hexagonal ordered Hf$_{0.5}$Zr$_{0.5}$CuGa (P$\bar{6}$m2) by PBEsol -> density of states within about 0.4 eV of the Fermi level 0.666 states/eV per atom